Simulation summary

Calculations on an AlInO3(11-20) slab (R3c, #161) (t_film = 5.2 Å) with SevenNet-l3i5 (machine-learned potential) yield a surface energy per unit area of 1.1 J/m2.
Calculations on an AsIn2Sb(11-20) slab (P3m1, #156) (t_film = 6.7 Å) with PBE+D3(BJ) (remark: doubtful: it includes the strain energy of another functional's geometry) yield a surface energy per unit area of 0.5 J/m2.
Calculations on the (100) surface of Ba2CaB2O6 (C2/m) (8.4 Å film) with DFT-PBEsol yield a surface energy per unit area of 0.9 J/m2.
With WC, we obtain for a Bi4ClO4P(010) slab (C2/m, #12) (t_film = 5.8 Å) (remark: doubtful: it includes the strain energy of another functional's geometry) a surface energy per unit area of 0.7 J/m2.
With RPBE, we obtain for the (11-20) surface of MoP (P-6m2) (14.6 Å film) (remark: doubtful: it includes the strain energy of another functional's geometry) a surface energy per unit area of 2.3 J/m2.
Calculations on an AuCoFe2(110) slab (Pmmm, #47) (t_film = 8.7 Å) with DFT (LDA) (remark: doubtful: it includes the strain energy of another functional's geometry) yield a surface energy per unit area of 2.1 J/m2.
With DFT-PBEsol, we obtain for an As2GaIn2Sb(11-20) slab (P3m1, #156) (t_film = 8.6 Å) a surface energy per unit area of 0.4 J/m2.
With PET-MAD-S 1.6+D3(BJ) (machine-learned potential), we obtain for a rutile O2Ti(110) slab (P4_2/mnm, #136) (t_film = 12.9 Å) a surface energy per unit area of 0.9 J/m2. Experiment gives O2Ti (rutile, P42/mnm) a mean surface energy of 2.2 J/m² (anhydrous surface).
With RPBE, we obtain for the (101) surface of L10 NiFe (P4/mmm) (12.1 Å film) (remark: doubtful: it includes the strain energy of another functional's geometry) a surface energy per unit area of 2.1 J/m2.
With DFT-r2SCAN, we obtain for an AlN2Sc(10-10) slab (R-3m, #166) (t_film = 5.2 Å) (remark: doubtful: it includes the strain energy of another functional's geometry) a surface energy per unit area of 3.0 J/m2.
With CHGNet 0.3.0 (machine-learned potential), we obtain for the (11-20) surface of Sr2NI (R-3m) (7.9 Å film) a surface energy per unit area of 0.3 J/m2.
With DFT (LDA), we obtain for the (100) surface of In2SeS (Pmn21) (6.1 Å film) (remark: doubtful: it includes the strain energy of another functional's geometry) a surface energy per unit area of 0.7 J/m2.
With DFT-PBE, we obtain for an o-PRuZr(010) slab (t_film = 5.8 Å) (remark: doubtful: it includes the strain energy of another functional's geometry) a surface energy per unit area of 2.2 J/m2.
With PET-OMat-S (machine-learned potential), we obtain for an Al3NiPtTi(010) slab (Amm2, #38) (t_film = 5.8 Å) a surface energy per unit area of 1.6 J/m2.
Calculations on the (100) surface of Ti3MoN2 (Imm2) (8.3 Å film) with SevenNet-l3i5 (machine-learned potential) yield a surface energy per unit area of 1.8 J/m2.
Calculations on the (010) surface of Cu2SnS3 (Cc) (11.3 Å film) with DFT-r2SCAN (remark: doubtful: it includes the strain energy of another functional's geometry) yield a surface energy per unit area of 0.5 J/m2.